DFT results

CsVS<sub>2</sub> [C2/c] by MS-PBEl => magnetization M 0.00 Bohr magnetons per atom
Dy<sub>2</sub>Ni<sub>2</sub>Te [P-6m2] by HSE12s => magnetization M 2.31 Bohr magnetons per atom
MgVO<sub>3</sub> [Cmcm] by r2SCAN+SOC => magnetization M 0.20 Bohr magnetons per atom
MnFeF<sub>6</sub> [R-3] by r2SCAN meta-GGA (remark: not the ground state) => magnetization M 1.12 Bohr magnetons per atom
Ti3AuN [Pm-3m], +1% biaxial strain in the (001) plane by HSE06 hybrid DFT => magnetization M 0.25 Bohr magnetons per atom
B2 MnZn [Pm-3m], in the MnAl lattice by DFT-LDA => magnetization M 1.32 Bohr magnetons per atom
Fe<sub>2</sub>Co [I4/mmm], under an applied pressure of 8 GPa by AM05 => magnetization M 2.28 Bohr magnetons per atom
Heusler ScCo<sub>2</sub>Sn by HSE06 hybrid DFT => magnetization M 0.75 Bohr magnetons per atom; vs observed: saturation moment per atom 0.255 μB (at 4.2 or 5 K)
Heusler NbCo2Al [Fm-3m], +1.6% biaxial strain in the (001) plane by r2SCAN+SOC => magnetization M 0.50 Bohr magnetons per atom; vs observed: unstrained NbCo2Al (L2_1, Fm-3m): saturation moment per atom 0.338 μB
Pt<sub>2</sub>Ni<sub>3</sub> [R-3m] by GGA-PBEsol => magnetization M 0.52 Bohr magnetons per atom
FeAuF<sub>6</sub> [R-3], (10-10) in-plane biaxial strain of +1.6%, no out-of-plane cell relaxation by GGA-PBEsol => magnetization M 0.38 Bohr magnetons per atom
Sc<sub>2</sub>Mn<sub>2</sub>Ni<sub>3</sub>Ru [Fmmm] by r2SCAN meta-GGA => magnetization M 1.16 Bohr magnetons per atom
MnPt<sub>3</sub>O<sub>6</sub> [Cmmm] by AM05 (remark: not the ground state) => magnetization M 0.49 Bohr magnetons per atom
NdHI<sub>2</sub> [P6<sub>3</sub>/mmc], in the LaHI<sub>2</sub> lattice by rVV10+SOC => magnetization M 0.75 Bohr magnetons per atom
SrCo<sub>2</sub>O<sub>3</sub> [Cmmm] by r2SCAN meta-GGA (remark: doubtful) => magnetization M 0.45 Bohr magnetons per atom
TbSF [P4/nmm] by r2SCAN meta-GGA => magnetization M 2.00 Bohr magnetons per atom